| Compound | Symmetry | Functional | Result |
|---|---|---|---|
| MoRb4F10 | Cm | r2SCAN | electron density-of-states effective mass 22 m₀; N_C (300 K) 2.6e+21 per cm³; energy separation to the next conduction band 2.04 eV; hole eff. mass 18 m₀; hole DOS effective mass 20 m₀; N_V (300 K) 2.3e+21 per cm³ |
| C11H14Cl3NO6 | P21 | r2SCAN+rVV10 | electron density-of-states effective mass 10 m₀; N_C (300 K) 8.1e+20 per cm³; energy separation to the next conduction band 0.00 eV; hole DOS effective mass 19 m₀; N_V (300 K) 2.1e+21 per cm³; E(VB) − E(VB−1) 0.00 eV |
| V2O3F3 | P1 | r2SCAN+U | electron density-of-states effective mass 7.8 m₀; N_C (300 K) 5.4e+20 per cm³; E(next same-spin CB) − E(lowest CB) 0.05 eV; ΔE from CBM to opposite-spin CBM 0.14 eV; hole eff. mass 14 m₀; hole DOS effective mass 12 m₀ |
| ordered Ba0.5Sr0.25Ca0.25O | P2/m | r2SCAN | electron density-of-states effective mass 0.59 m₀; N_C (300 K) 1.1e+19 per cm³; energy separation to the next conduction band 0.16 eV; hole eff. mass 1.9 m₀; hole DOS effective mass 2.3 m₀; N_V (300 K) 8.6e+19 per cm³ |
| MoCrO4 | C2/c | r2SCAN+U | electron density-of-states effective mass 3.0 m₀; N_C (300 K) 1.3e+20 per cm³; E(next same-spin CB) − E(lowest CB) 0.21 eV; ΔE from CBM to opposite-spin CBM 0.38 eV; hole eff. mass 2.2 m₀; hole DOS effective mass 1.6 m₀ |
| ordered Rb0.5Li0.5OsO4 | C2/m | r2SCAN | electron density-of-states effective mass 4.7 m₀; N_C (300 K) 2.6e+20 per cm³; E(next same-spin CB) − E(lowest CB) 0.08 eV; hole eff. mass 40 m₀; hole DOS effective mass 16 m₀; N_V (300 K) 1.6e+21 per cm³ |
| KPtH2Cl8 | P-1 | r2SCAN+rVV10 | electron density-of-states effective mass 13 m₀; N_C (300 K) 1.2e+21 per cm³; E(next same-spin CB) − E(lowest CB) 1.60 eV; hole eff. mass 5.4 m₀; hole DOS effective mass 7.1 m₀; N_V (300 K) 4.7e+20 per cm³ |
| AgNbS4 | P1 | r2SCAN | electron density-of-states effective mass 6.1 m₀; N_C (300 K) 3.8e+20 per cm³; energy separation to the next conduction band 0.07 eV; hole eff. mass 1.5 m₀; hole DOS effective mass 2.8 m₀; N_V (300 K) 1.2e+20 per cm³ |